We ran r2SCAN meta-GGA on Nb3HfV2GeSi2 [Amm2] and found that its mean distance from V to its 12 nearest neighbours is 2.843 Å.